Calculated properties

HSEsol run on magnesium phosphide (Mg3P2) [No. 164], (11-20) slab, 12.4 Å thick finished: theoretical band gap = 1.59 eV; vs experiment: bulk Mg3P2 (Ia-3): band gap 1.6 eV (approximate value)
vdW-DF-cx run on (110)-oriented Hf5CN4 surface [No. 87], 10.2 Å thick finished: theoretical band gap = 0.00 eV
r2SCAN run on KNa2AsO4 [I-42m], (100) surface, 5.7 Å film finished: theoretical band gap = 4.00 eV
PBE run on (11-20)-oriented Cu2InAlSe4 surface [No. 164], 5.9 Å thick finished: theoretical band gap = 0.99 eV